alpha-cristobalite SiO₂ (101) surface carrying 4.9 × 10¹⁴ single silanols/cm², band of the bend of OH bonded to Si (the higher in wavenumber of 2 such; one mode per cell) at the reacting site after the step O-SiMe3* + ZnEt2 → O-ZnEt* + SiMe3Et (earlier: SiMe3(NMe2) binds at O-H and loses NMe2 as HNMe2), supercell cross-section 1.6 nm² by rev-vdW-DF2 (remark: not checked against measurements; the product may have lower forms) => infrared intensity (per cell, field normal to the surface) 16 km/mol
monoclinic HfO2 (P21/c), Sn on Hf's site next to Sn on Hf's site, charge -2, atom: Sn with 6 O at 1.98 to 2.14 Å, part of the defect by HSE06 ΔSCF on r²SCAN geometries (remark: such values missed their lab check, which had only other elements) => core-level Sn 3d binding-energy shift (relative to Sn on Hf's site at charge 0) -0.60 eV
(0001)-oriented wurtzite Al₀.₆₇Sc₀.₃₃N between shorted (111)-oriented platinum electrodes, 8 cation planes thick, ordered alloy with zigzag chains of the rarer cation, fcc Pt strained to fit the film, abrupt single-domain model, with Mo in place of the metal of the electrode's first plane at its top interface, polarized toward the top interface, planes counted from the interface that the polarization points away from by r²SCAN+rVV10 (remark: not checked against measurements; an electrode reconstructed) => mean cation Bader charge in cation plane 7 2.23 e, mean cation Bader charge in cation plane 8 2.01 e
adsorbate-free Al (111) facet, surface Al atom (bonded to 9 Al, and to F of the adsorbate; 0.2 Å above the adsorbate-free surface's top heavy atom) beside reacted ClF3 (split into Cl (on Al) and 3 × F (on Al)), θ = 0.91 nm⁻² by r²SCAN on r²SCAN+rVV10 geometries (remark: other products may be lower) => Bader charge of Al (ground state) 0.62 e, Bader charge of Al (with the core hole, counting its charge) -0.62 e
freestanding ZrO₂ membrane with (101) faces and 6 cation layers, derived from the polar oIII polymorph (Pca2_1), P along c, 1 F⁻ adsorbed on the P+ surface and 1 F substituting for O on the P− surface per 37 Å² by PBEsol on r²SCAN+rVV10 geometries (remark: not checked against measurements; the bare film is only metastable) => energy change from the bare film (per pair of charges put on the faces, taking up HF and giving off H2O, negative if favorable) -3.448 eV
diffusion of the pair of substitutional P and a vacancy on Al sites along the Σ5 (310)[001] symmetric tilt grain boundary in L12 Al3Sc by RPBE (remark: not checked against measurements) => migration barrier (along [001]) 1.62 eV, migration barrier (along [1-30]) 1.77 eV, migration barrier in the easiest direction minus the bulk's 0.54 eV, migration barrier in the easiest direction minus the bulk's, plus the segregation energy -1.27 eV
SiFI* → SiF* + I* on Co/Si-terminated CoSi₂(110) by optB88-vdW//rev-vdW-DF2 (remark: the same calculation in rev-vdW-DF2 missed its lab check) => activation barrier from the adsorbed reactant 0.29 eV
F-modified H-Si(110) (originally one H on each top Si, 4.8 F/nm² in place of H), recoil ejection of SiF from the surface, COM kick to SiF along the outward normal, E_recoil = 9.502 eV, 3 Si-Si bonds to slab, group's Si at depth 1.29 Å from topmost atom, A_cell = 1.25 nm², T = 0 K, one run by r²SCAN molecular dynamics => greatest force pulling the SiF back 4.15 eV/Å, rise of the SiF at the greatest force 1.32 Å, angle of its flight from the normal (as the SiF comes clear) 45 degrees, kinetic energy of its lateral motion (as the SiF comes clear) 0.43 eV, kinetic energy of its rotation and vibration (as the SiF comes clear) 0.49 eV, kinetic energy of the slab (as the SiF comes clear) 0.83 eV
amorphous Al2O3 between TaN(001) electrodes with 4.8 more O per nm², O atom (bonded to 1 Ta at 1.86 Å and 1 Al at 1.91 Å with an angle of 109°; bonded to the added Ta; 4.1 Å into the amorphous Al2O3 from the electrode's outer plane) at Ta on Al's site (2.4 Å into the amorphous Al2O3 from the electrode's outer plane) in a stack by LAK ΔSCF on r²SCAN geometries (remark: atoms' shifts narrowly missed their lab check; one small model of the interface; the stack has a lower, rebuilt form) => core-level O 1s binding-energy shift (relative to the same atom without the defect) -0.24 eV
amorphous Ga-Zn-O with Ga:Zn = 5:1, Ga atom (bonded to 5 O; 3.70 Å from the defect) at an O vacancy holding one H (charge -1; as H on metal; the missing O was bonded to 3 Ga and 1 Zn; nearest metals Ga at 1.6 Å, Ga at 1.7 Å, Ga at 2.3 Å, Zn at 2.6 Å and Ga at 3.4 Å) by HSE06 on r²SCAN geometries (remark: such values missed their lab check; a learned potential made the glass; metals trap two of the electrons) => quadrupole coupling C_Q of ⁷¹Ga 21.2 MHz
a 6-atom Fe cluster on Ir(111), unreacted with the surface by r²SCAN+rVV10 (remark: this method missed its lab check; the program warned about an electronic state; its magnetic state differs between methods) => energy of the heaped or upright form less the flat-lying form 1.03 eV
4H-CSi, pair made of interstitial H and Si-site vanadium, 4H polytype, charge 0, spin 1, on the quasi-cubic site of Si, about Cs symmetry, nucleus: V with 1 H at 1.74 Å and 5 C at 1.97 to 2.54 Å, part of the defect and with the most spin by r²SCAN on HSE06 geometries (remark: transition-metal guests' couplings missed their lab check; the orbital term is left out, and may be large) => isotropic ⁵¹V hyperfine coupling a -48.1 MHz, axial ⁵¹V hyperfine coupling b (A∥ = a + 2b) 37.2 MHz
rutile TiO2 with 1 Be for Ti and 2 Sb for Ti in 16 formula units, lowest arrangement found, stress-free, space group P1, the ideal rutile cell's axes a ≤ b, single domain at 0 K and fixed strain by DFT (LDA) (remark: the same calculation in r2SCAN+rVV10 missed its lab check; the rutile cell is partly reconstructed; the rutile cell can't hold a distortion that may lower it; the cell is polar, so this may be a frozen ferroelectric's response; undoped rutile TiO2 comes out much too soft) => mean static permittivity 99.6, static permittivity along a 81.6, static permittivity along b 82.9, static permittivity along c 134
bare InP(110), O atom (bonded to C, and to In of the surface) of intact adsorbed HCOOH, coverage 0.68 per nm² by PBEsol ΔSCF on r²SCAN+rVV10 geometries (remark: not checked against measurements; less sure, as electrons probably drifted into a level that the hole pulls down) => core-level O 1s binding-energy shift (relative to O bonded to C in gaseous HCOOH) -1.32 eV
binding of C₂H₈N₂ to [In(C₂H₈N₂)₂(H₂O)₂]³⁺ in water to give [In(C₂H₈N₂)₃]³⁺ and 2 H₂O, ligand, in any protonation state: ethylenediamine by r²SCAN-D4/SMD//B3LYP-D4 with 12 explicit outer waters (remark: the same calculation in ωB97M-V/SMD missed its lab check; the method's mean absolute error on like measurements is 2.9 log units; a structure keeps a stray imaginary mode) => log10 of the binding constant at 25 °C 4.8
Al₃Pt₂ (No. 164), pair made of an Al-site vacancy and interstitial O, Al(2d) vacancy by r²SCAN + defect scattering theory (remark: not checked against measurements; only metastable, as the same atoms are lower as a pair) => residual resistivity in the dilute limit (averaged over directions) 31.5 μΩ cm per at.%, residual resistivity in the dilute limit (along a) 22.5 μΩ cm per at.%, residual resistivity in the dilute limit (along c) 49.4 μΩ cm per at.%
a Si dangling bond (backed by three C) near the interface of SiO2 on 4H-SiC(11-20), 0.8 Å into the 4H-SiC from interface 1, total charge 0, reaction: Si-H + H′2 → Si-H′ + HH′ by r²SCAN+rVV10 + transition-state theory with a kT/h prefactor (remark: one path at one site in one model; an end point may not be fully relaxed; the path dips below its end; the products have a lower arrangement; the same calculation in HSE06 missed its lab check) => log10 of the zero-point-corrected reverse rate per second (at 125 °C) -19.0, log10 of the zero-point-corrected reverse rate per second (at 400 °C) -5.7
GaN (No. 186), Ga-site Sc at an a+c mixed threading dislocation (TMD), Burgers vector b = 1/3⟨11-23⟩, ξ ∥ [0001], glide plane (11̄00), most stable core structure found, defect spacing of 10.4 Å along the dislocation line by HSE06 on r²SCAN geometries (remark: the same calculation in r2SCAN missed its lab check in Si; may not be converged with the cell's size; the clean core glided as it trapped holes) => binding energy to the dislocation (positive if they attract, Fermi level 1 eV above the valence band) 1.30 eV, binding energy to the dislocation (positive if they attract, Fermi level 2.79 eV above the valence band) 1.30 eV
diamond-cubic Ge, Cr substitutional, lattice fixed at experiment, 0 charge state, S = 1, symmetry close to Td by DFT-HSE06 (remark: may be spin-contaminated) => net spin on all the Cr atoms 3.57 electrons, net spin on all the Ge atoms -1.57 electrons
otherwise clean Si0.5Ge0.5(001)-2×1, strained to the lattice of Si (−2.0%), reaction BCl* → B* + Cl* (decomposition of an adsorbed fragment; the group's Cl moves to a surface Ge atom that is bonded to its site) bridging neighbouring atoms of two dimers in one row (Si and Si), 2.36 nm² cell by transition-state theory on HSE06-D3(BJ)//r²SCAN+rVV10 (remark: r2SCAN+rVV10 missed its lab check on barriers; a state with two lone dangling bonds may have a lower, spin-polarized form; one random arrangement of the alloy; the reference surface relaxed to a lower form) => log10 of the rate constant of crossing the barrier in s⁻¹ (400 °C) 1.5, log10 of the rate constant of crossing the barrier in s⁻¹ (600 °C) 4.1, log10 of the rate constant of crossing the barrier in s⁻¹ (800 °C) 5.7, log10 of the rate constant of crossing the barrier in s⁻¹ (1000 °C) 6.8
HCOO(ads) on CO-precovered Ru(101̄5) with a CO areal density of 8.9 × 10^14 cm⁻², cell cross-section 1.35 nm^2 by optB88-vdW//rev-vdW-DF2 (remark: the same calculation in rev-vdW-DF2 missed its lab check on clean surfaces; the search may have missed a lower arrangement of the layer) => formation energy (against H2O(g), CH4(g) and H2(g)) 0.78 eV, change in adsorption energy from the clean surface (positive if weaker) 0.86 eV
Al₃Ta (No. 139), D0₂₂, [100] uniaxial compression, all other stress components zero by DFT-r2SCAN => volume change (at 0.8% compressive strain) -0.4 %, volume change (at 2% compressive strain) -1.0 %, volume change (at 4% compressive strain) -1.9 %, volume change (at 6% compressive strain) -2.8 %, volume change (at 8% compressive strain) -3.3 %, volume change (at 10% compressive strain) -3.8 %
sphalerite-type CdTe, Cd-site Ge by DD-RSH-CAM (remark: spin-orbit coupling matters here, and is left out) => transition level above valence band (+2/+1) 0.72 eV, transition level below conduction band (+2/+1) 1.25 eV, transition level above valence band (+1/0) 0.98 eV, transition level below conduction band (+1/0) 0.98 eV [expt.: CdTe (F-43m): defect level below the conduction band 0.95 eV (for Ge, deep donor, Cd site)]
bixbyite In₂O₃, In-site Ag, at the In site with 6 O neighbors (average distance 2.18 Å), spin moment 0 μB in the +2 charge state and 1 μB in the +1 charge state by HISS => mass-weighted displacement ΔQ between the charge states (+2/+1) 2.07 amu^½ Å, largest displacement of an atom between the charge states (+2/+1) 0.24 Å
reorganized amorphous Al₂O₃ surface with fluorine after HF adsorption to a coverage of 7.2 nm⁻², 1.11 nm^2 surface supercell by RPBE//r²SCAN+rVV10 (remark: a rebuilt layer, which a real surface needn't reach; one patch of a glass that a learned potential made) => shift of the vacuum level from the unmodified surface (against the potential deep in the slab) -0.71 eV
β-Si₃N₄(0001) surface with 6.0 NH₂/nm² and 6.0 NH/nm², reaction N-H* + SnCl4 → N-SnCl3* + HCl (first ligand exchange), slab area 1.50 nm² per cell by HSE06-D3(BJ)//r²SCAN+rVV10 (remark: r2SCAN+rVV10 missed its lab check on barriers) => activation barrier (from the adsorbed state) 1.23 eV, transition-state energy (relative to the separated reactants) -0.09 eV, reverse barrier (from the adsorbed products) 0.06 eV, overall barrier (largest rise from any state to a later one, desorption included) 1.30 eV
elementary step SiH₃Cl* → SiH₂Cl* + H* on the Ni/Si-terminated NiSi(111) surface precovered by 1.3 iPr-amd nm⁻², 1.54 nm² cell, iPr-amd: N,N'-diisopropylacetamidinate by harmonic transition-state theory on optB88-vdW//rev-vdW-DF2 (remark: the same calculation in rev-vdW-DF2 missed its lab check on clean surfaces' barriers; an adsorbed state may be short-lived; getting through the layer probably has a higher barrier; no saddle, as the path falls straight to the products) => log10 of the forward rate constant in s⁻¹ (200 °C) 8.4, log10 of the forward rate constant in s⁻¹ (300 °C) 8.9, log10 of the forward rate constant in s⁻¹ (400 °C) 9.2
the third transition state in the aqueous cleavage of the Hf-O bond of Hf(OSiH3)2(OH)-OSiH3 (a cluster model of a silicate of Hf) by H2O2 (keeping its O-O bond), 3 further explicit waters, etchant at 1 mol/L, a path on which the metal first binds the new group; at this point: Hf-O breaks by ωB97M-V/SMD//B3LYP-D4 => Hf-O Wiberg bond order (bond to the leaving group) 0.09, intrinsic atomic orbital charge on the central Hf 1.69 e, intrinsic atomic orbital charge on the leaving O -0.87 e
elementary step CFO* + * → CF* + O* on Rh(100) by optB88-vdW//rev-vdW-DF2 (remark: the same calculation in rev-vdW-DF2 missed its lab check) => activation barrier from the adsorbed reactant 1.05 eV
non-crystalline InGaZnO₄ formed by cooling at 270 kelvin per picosecond, O atom (neighbours Ga at 1.87 Å (which has 5 O), Zn at 1.90 Å (4 O), In at 2.05 Å (6 O)), lower-energy rearrangement of defect-free quenched sample 5, with a broadening of 1 eV, photon energies calibrated to the peak measured for ZnO by r²SCAN with a full core hole (remark: such values missed their lab check; a learned potential made the glass) => onset of the O K-edge absorption (where the cross-section reaches 0.25 Mb) 532.50 eV, centroid of the O K-edge absorption (over 528 to 548 eV) 538.67 eV, peak energy of the O K-edge absorption (1st of 3 peaks) 534.5 eV, peak energy of the O K-edge absorption (2nd of 3 peaks) 538.3 eV, peak energy of the O K-edge absorption (3rd of 3 peaks) 541.4 eV
the gas-phase ligand exchange W(CH3)6 + SiH2Cl2 → W(CH3)5Cl + SiH2ClCH3 by transition-state theory with Eckart tunneling on ωB97M-V//ωB97X-D3(BJ) (remark: not checked against measurements) => log10 of the rate constant in cm³ molecule⁻¹ s⁻¹ (100 °C, high-pressure limit) -35.4, log10 of the rate constant in cm³ molecule⁻¹ s⁻¹ (200 °C, high-pressure limit) -31.4, log10 of the rate constant in cm³ molecule⁻¹ s⁻¹ (300 °C, high-pressure limit) -28.7, log10 of the rate constant in cm³ molecule⁻¹ s⁻¹ (400 °C, high-pressure limit) -26.8
B4 OZn, Zn-site vanadium, charge +1, spin 1, about C3v symmetry, nucleus: O with 4 Zn at 1.96 to 1.98 Å, 3.8 Å from the atom with the most spin, mean of 6 alike by r²SCAN on HSE06 geometries => quadrupole coupling eQVzz/h of ¹⁷O -0.12 MHz, net spin on the atom (in its Voronoi cell) 0.000 electrons